Computed values

formula, space group, system, theory, result
tetragonal CaCu2Sn, "P4/mmm, #123", on the lattice of CaPd2Sn, r²SCAN, "density of states within about 0.2 eV of the Fermi energy 0.423 states/eV per atom; Fermi-surface average of v_F 7.796 10⁵ m/s; free-carrier plasma energy averaged over all directions 7.362 eV; intraband plasma frequency ω_p (E ∥ ab) 6.282 eV; bare c-axis plasma frequency ω_p,c 9.148 eV; ⟨ρλ⟩ (orientational average) 9.034 10⁻¹⁶ Ω m²"
monoclinic ScTaO4 (scandium tantalate), "C2/c, #15", -, r²SCAN, average volume per atom 11.0 A^3/atom